Computed values

We ran DFT (r2SCAN) on an O atom (neighbours Ga at 1.82 Å (which has 4 O), In at 2.18 Å (6 O), In at 2.21 Å (6 O); 2.76 Å from the defect) at an O vacancy (charge 0; the missing O was bonded to 2 In and 1 Zn; nearest metals In at 1.4 Å, In at 2.1 Å, Zn at 2.2 Å, In at 3.2 Å and Zn at 3.3 Å) in a-InGaZnO (In:Ga:Zn = 5:1:3) (remark: such values missed their lab check; a learned potential made the glass) and found that its ¹⁷O NMR quadrupolar coupling parameter C_Q is 3.58 MHz and its asymmetry parameter of the nuclear quadrupole interaction is 0.50.
We ran PBEsol ΔSCF on r2SCAN+rVV10 geometries on a C atom (bonded to 3 H and N; C-N 1.45 Å; one of 7 alike) of intact adsorbed Hf(NMe2)4 on HfO2(-111) (monoclinic, clean surface) (θ = 0.76 nm⁻²) (remark: its lab check passed, but had no case like this) and found that its C 1s XPS binding energy referred to the vacuum level of the surface before adsorption and calibrated to a single measured peak is 290.47 eV.
We ran DFT (r2SCAN) on Al at the Σ11 (332)[1-10] STGB in bcc Mo (most stable solute configuration, Γ = 1/0.93 atoms/nm²) and found that its shortest Al-Mo distance from the solute is 2.55 Å, its Bader partial charge of the Al impurity atom is 1.03 e and its atomic volume of the Al solute (Voronoi) is 15.6 Å^3.
When the 10-cation-layer free-standing (0001) slab of hexagonal wurtzite AlN (P63mc) (2×2 cell, with 1 × (N³⁻ added on the positive face and N³⁻ taken off on the negative face) per 33 Å² cell) is calculated with r2SCAN+rVV10 (remark: not checked against measurements; unsure, as the film's gap is nearly or fully closed in r2SCAN+rVV10; rough), the E(triplet) − E(singlet) is 0.8 eV.
We ran transition-state theory on rev-vdW-DF2//r2SCAN+rVV10 on the reaction Mo(CO)6 → MoC6O6(NH2)* (in which the surface's Si-N bond parts, with what it took from the surface in brackets) at a full inhibitor layer of trichloro(propyl)silane (bound by Si(nPr)Cl3 + H* → SiC3H7Cl2* + HCl; 2.6 per nm²), less one molecule per cell, on amorphous Si3N4 surface with 4.3 NH2 nm⁻² and 4.3 NH nm⁻² (in-plane cell area 1.16 nm², pressure of the gas 10 Pa) (remark: not checked against measurements; from a constrained structure, not a true saddle; its edge-sharing tetrahedra may be unusually reactive; one patch of a glass that a learned potential made; the slab has a lower form; with estimated vibrations) and found that its decadic logarithm of the rate coefficient in s⁻¹ for reaction out of the adsorbed state at 250 °C is -7.9.
When a surface O atom (bonded to 2 Si; 0.4 Å below the surface's top heavy atom; one of 16 alike) of α-cristobalite SiO2(101) with 4.9 Si-H per nm² is calculated with r2SCAN+rVV10, the length of the O–Si bond is 1.62 Å.
We ran harmonic transition-state theory on optB88-vdW//rev-vdW-DF2 on the reaction O2* → 2 O* on Al-terminated RuAl(100) precovered with 16.7 O per nm² (periodic surface cell of 1.07 square nanometres) (remark: the same calculation in rev-vdW-DF2 missed its lab check on clean surfaces' barriers; the layer has a lower arrangement that the search missed; the barrier may be too high, as the path starts above the reactants' lowest state; the surface itself rearranges; counts from the reactant's rearranged layer; the top may be too high, as its layer is in a higher form than the reactant's; any barrier to entering the layer is left out; no saddle was found on the path) and found that its log10(s_r) at 300 °C, with s_r the reactive sticking coefficient without blocking by the layer is 0.0.
We ran DFT (r2SCAN) on an O atom (bonded to 2 In and 1 Ga; 3.11 Å from the defect) at an O vacancy holding one H (charge +1; as H on metal; the missing O was bonded to 4 In; nearest metals In at 2.2 Å, In at 2.3 Å, In at 2.4 Å, In at 2.5 Å and In at 3.7 Å) in indium gallium oxide (amorphous, 1 In per 1 Ga) (remark: not checked against measurements; a learned potential made the glass; without the cell's charged background, about 0.2 eV higher per unit of positive charge; with the core hole its sign may differ) and found that its O 1s binding energy shift in the initial-state approximation, relative to the O mean in the pristine film is -0.28 eV and its O 1s binding energy shift in the initial-state approximation, relative to the same atom without the defect is 0.13 eV.
We ran r2SCAN+rVV10//rev-vdW-DF2 on CHCHCHCHC* dissociation to CHCHCCHC* + H* at the (0001) surface of cobalt (remark: not checked against measurements; its magnetic state may differ from rev-vdW-DF2's) and found that its reaction energy for separately adsorbed reactants and products is 0.12 eV.
When the gas-phase dissociation As(iPr)Cl2 → As(iPr)Cl + Cl is calculated with PBE0-D3(BJ)//ωB97X-D3(BJ) (remark: not checked against measurements), the dissociation energy at 0 K is 3.34 eV.
We ran PBE0-D3(BJ)//ωB97X-D3(BJ) on the gas-phase dissociation BMe(OtBu) → BMe + OtBu (remark: not checked against measurements) and found that its dissociation energy at 0 K is 4.89 eV.
We ran PBEsol + Landauer transport on the Σ3 (110)/(114)[1-10] asymmetric tilt grain boundary in L12 Al3Sc (remark: the same calculation in r2SCAN missed its lab check on pure metals' clean boundaries; a lower structure may exist) and found that its resistance-area product is 1.48 fΩ m², its 1 − T̄ for electrons incident from the (110) grain (T̄ = mean transmission probability) is 45.9 %, its 1 − T̄ for electrons incident from the (114) grain (T̄ = mean transmission probability) is 46.4 % and its specific Landauer conductance (per unit area) is 0.3107 ×10¹⁵ S/m².
We ran HSE06 ΔSCF on r2SCAN+rVV10 geometries on a Zn atom (bonded to 2 O of the surface) of the adsorbed product of the step O-H* + O-ZnEt* → (O)2Zn* + C2H6 (earlier: ZnEt2 binds at O-H and loses Et as C2H6) on amorphous InGaZnO4 with 6.9 OH per nm² (coverage 0.86 per nm²) (remark: not checked against measurements; one small patch, and a learned potential made the glass; the surface is metastable, as it has a lower form; the product may have lower forms) and found that its core-level Zn 2p3/2 binding-energy shift (relative to Zn bonded to 2 C in gaseous ZnEt2) is -0.57 eV.
When defective monoclinic Hf0.5Zr0.5O2 (P21/c) containing non-charge-compensated O vacancies, 1.56% of O sites (polar-phase (111) in-plane lattice, ε_∥ = +2%, this phase in its lowest-energy epitaxial orientation, single quasirandom Hf16Zr16O63 supercell) is calculated with DFT (r2SCAN) (remark: not checked against measurements), the calculated energy band gap (counting any defect levels) is 1.85 eV.
We ran harmonic transition-state theory on RPBE//rev-vdW-DF2 on CH2CHCHCH2O* dissociation to CH2CHCHCH2* + O* at the (211) surface of iridium and found that its log10 of the forward rate coefficient in s⁻¹ at 200 °C is 2.5, its log10 of the forward rate coefficient in s⁻¹ at 300 °C is 4.5, its log10 of the forward rate coefficient in s⁻¹ at 400 °C is 5.9 and its log10 of the reverse rate constant in s⁻¹ at 300 °C, per site at unit coverages is -3.2.
When the reaction Si2H6(g) + H* → SiH3* + SiH4(g) (exchange with a surface group; the molecule's Si atom gives one of its own H atoms to the leaving group, and takes the surface's) at a surface Si atom that is rebonded to a step on H-terminated Si(001)-(2×1) with rebonded SB steps (4.73 nm² simulation cell) is calculated with transition-state theory on ωB97M-V//r2SCAN+rVV10 (remark: not checked against measurements), the log rate (base 10, s⁻¹ per free site) with the gas at 1 Torr as the initial state, at 400 °C is -8.2, the log rate (base 10, s⁻¹ per free site) with the gas at 1 Torr as the initial state, at 600 °C is -5.6, the log rate (base 10, s⁻¹ per free site) with the gas at 1 Torr as the initial state, at 800 °C is -4.0, the log rate (base 10, s⁻¹ per free site) with the gas at 1 Torr as the initial state, at 1000 °C is -2.8, the log₁₀ of the first-order rate constant for reaction from the adsorbed state, in s⁻¹, at 400 °C is -1.3 and the log₁₀ of the first-order rate constant for reaction from the adsorbed state, in s⁻¹, at 600 °C is 1.9.
We ran RPBE//rev-vdW-DF2 on CH3CH(CH2)CH3* → CH3C(CH2)CH3* + H* on the Al-terminated θ-CuAl2(001) surface (remark: not checked against measurements) and found that its reaction energy for separately adsorbed reactants and products is 0.54 eV.
We ran DFT (r2SCAN) on the interfacial hydrogen interstitial in coincidence-matched Al3Sc(111)/Ti(0001) (interfacial solute density of one atom per 0.87 nm², 1:4 surface cells in coincidence at 0°, titanium layer strained by -1.6% and -1.6%) (remark: not checked against measurements; an idealized interface, with no sites tried inside the Ti; the conductor would break within itself first) and found that its free-surface segregation energy from an interstitial site in bulk Al3Sc (negative if bound) (solute on the Ti fracture surface) is -1.92 eV.
When an O atom (bonded to 2 In and 1 Ga; 3.49 Å from the defect) at interstitial H (charge -1; as H on metal; nearest metals Ga at 1.7 Å, In at 1.9 Å, Zn at 2.2 Å, Ga at 3.0 Å and In at 3.4 Å) in a-InGaZnO (In:Ga:Zn = 3:1:2) is calculated with LAK on r2SCAN geometries (remark: such values missed their lab check; a learned potential made the glass; the structure isn't a minimum in HSE06; usually not the lowest form at this charge), the ¹⁷O NMR quadrupolar coupling parameter C_Q is 4.51 MHz.
When the NbOI2 monolayer (NbOI2 structure type) (under +2% biaxial strain, relaxed from a polar initial structure) is calculated with HSE06 on r2SCAN+rVV10 geometries (remark: not checked against measurements), the valence band maximum relative to the vacuum above (at X) is -5.908 eV and the CBM at Y vs. vacuum (top surface) is -3.990 eV.
When the gas-phase DEA reaction NClBr2 + e⁻ → NBr2 + Cl⁻ is calculated with B2GP-PLYP-D3(BJ)//ωB97X-D3(BJ) (remark: not checked against measurements), the thermodynamic threshold (T = 0 K) is -1.96 eV.
We ran DFT (r2SCAN) on m-phase HfO2 (P21/c) with a zirconium content of 75% of all cations (σ = 0, single SQS configuration, Zr24Hf8O64) and found that its smallest pseudocubic lattice constant is 5.143 Å, its intermediate pseudocubic lattice constant is 5.214 Å and its largest of the three pseudocubic cell lengths is 5.321 Å.
When the conversion of Ni(CH3CH(CH3)NC(CH2)NCH(CH3)CH3) to Ni plus CH3CH(CH3)NC(CH2)NCH(CH3)CH3 (all adsorbed) on a NiSi2(111) slab terminated by Si atoms is calculated with harmonic transition-state theory on optB88-vdW//rev-vdW-DF2 (remark: the same calculation in rev-vdW-DF2 missed its lab check on barriers; no saddle was found on the path), the log10 of the forward rate coefficient in s⁻¹ at 200 °C is 11.4, the log10 of the forward rate coefficient in s⁻¹ at 300 °C is 11.9, the log10 of the forward rate coefficient in s⁻¹ at 400 °C is 12.3 and the log10 of the reverse rate constant in s⁻¹ at 300 °C, per site at unit coverages is 10.4.
When an O atom (neighbours In at 2.11 Å (which has 5 O), In at 2.22 Å (6 O), In at 2.23 Å (6 O), In at 2.26 Å (6 O)) in amorphous In2O3 (defect-free, quenched sample 1, 1 eV broadening, energy scale calibrated to ZnO's measured peak) is calculated with r2SCAN with a full core hole (remark: such values missed their lab check; a learned potential made the glass), the O K-edge absorption threshold (taken at a cross-section of 0.25 Mb) is 531.41 eV, the O K-edge XAS centroid (528–548 eV) is 538.33 eV, the energy of the 1st of 2 peaks in the oxygen K-edge X-ray absorption spectrum is 533.0 eV and the position of the 2nd of 2 oxygen K-edge absorption peaks is 537.2 eV.
We ran ωB97X-D3(BJ) on gaseous S(OH)⁺ (triplet, cation of: hydroxosulfur) and found that its ZPE correction is 0.345 eV.
We ran optB88-vdW//rev-vdW-DF2 on AlCl adlayer on Al-terminated Al3Ta(110) (periodic surface cell of 1.4 square nanometres) (remark: not checked against measurements; lies above a mixture of thinner and denser layers in rev-vdW-DF2) and found that its coverage-averaged adsorption energy at 2.9/nm², per adsorbate, negative when stable is -1.76 eV.
When the reaction 2 Ni(acac)2(g) + 7 Al(CH3)3(g) + 4 H2(g) → Ni2Al3(s) + 4 AlH2(acac)(g) + 21 CH3(g) (acac: acetylacetonate) is calculated with ωB97M-V with measured sublimation enthalpies and rev-vdW-DF2's formation energy of the solid (remark: this method missed its lab check), the enthalpy change of the reaction at 298 K is 27.49 eV.
When gaseous AlCl2(OEt) is calculated with PBE0-D3(BJ), the Al-L bond length (L bound through Cl) is 2.071 Å, the Al-L bond length (L bound through O) is 1.665 Å, the IAO charge on the central Al is 1.19 e and the Bader charge of the central Al atom is 2.44 e.
When the reaction O(surface) + 2 HF(g) → 2 F(surface) + H2O(g) on fluorinated α-Al2O3(0001) with a bridging F coverage of 15.3 per nm², in which 4.4 O per nm² have been replaced by 2 F each (in-plane supercell area: 1.37 nm2) is calculated with RPBE//r2SCAN+rVV10 (remark: not checked against measurements; a rebuilt layer, which a real surface needn't reach), the mean differential reaction energy over the range from zero to this coverage is -0.65 eV and the mean energy of reaction for raising the coverage from 2.9 per nm² to this value is -1.02 eV.
When the reaction O-H* + MoCp2H2 → O-MoH(C5H5)2* + H2 (MoCp2H2 = bis(cyclopentadienyl)dihydridomolybdenum) on a-TiO2 with a surface OH coverage of 4.1 per nm² (in-plane cell area 1.46 nm², pressure of the gas 10 Pa) is calculated with transition-state theory on optB88-vdW//r2SCAN+rVV10 (remark: r2SCAN+rVV10 missed its lab check on sticking probabilities; one patch of a glass that a learned potential made), the k_B T² d ln k/dT for the reaction from the adsorbed state at 250 °C is 1.21 eV, the decadic logarithm of the rate coefficient in s⁻¹ for reaction out of the adsorbed state at 250 °C is 2.1, the log10 of the reverse rate constant in s⁻¹ at 250 °C is 5.8 and the log10 of the probability of reaction per gas-surface collision at 250 °C is -1.8.
We ran DFT-PBEsol on Zn migration by the vacancy mechanism in fluorite-type CoSi2 (Fm-3m) (path: the lowest for long-range travel, on Co's site, paired with a vacancy of Co) (remark: not checked against measurements) and found that its migration energy barrier is 2.88 eV, its migration volume ΔV_m = ∂E_m/∂P is 6.2 Å^3, its minimum ∂E_m/∂ε_biax over orientations, (001) plane, tensile strain positive is -119 meV/%, its maximum ∂E_m/∂ε_biax over orientations, (001) plane, tensile strain positive is 9 meV/%, its min. dE_m/dε over orientations (uniaxial stress ∥ [100], tensile ε > 0) is -60 meV/% and its maximum strain derivative of the migration barrier over orientations, uniaxial stress along [100] (tensile strain positive) is 20 meV/%.
We ran DFT (r2SCAN) on an O atom (neighbours Ga at 1.86 Å (which has 4 O), Zn at 1.95 Å (4 O), Zn at 2.07 Å (2 O), In at 2.43 Å (6 O); 3.3 Å from the defect) at an O vacancy holding one H (charge -1; as H on metal; the missing O was bonded to 2 In and 2 Zn; nearest metals In at 2.2 Å, In at 2.2 Å, Zn at 2.5 Å, Zn at 2.9 Å and Zn at 3.0 Å) in amorphous In-Ga-Zn oxide (In:Ga:Zn = 2:1:2) (remark: not checked against measurements; a learned potential made the glass; it may ionize in a larger cell; metals trap two of the electrons, and in HSE06 such forms are almost never as stable as charge +1; includes a lasting rearrangement of the glass; without the cell's charged background, about 0.2 eV higher per unit of positive charge; with the core hole its sign may differ) and found that its O 1s binding energy shift in the initial-state approximation, relative to the O mean in the pristine film is 0.66 eV and its O 1s binding energy shift in the initial-state approximation, relative to the same atom without the defect is 0.85 eV.